Calculations on Sr3GeSe (space group No. 62) with DFT (r2SCAN) yield a net magnetization of 0.00 μB/atom. With hybrid DFT (HSE06), we obtain for NaBaSr2CuSc2O5Te2 (space group No. 67) a calculated E_gap of 2.92 eV.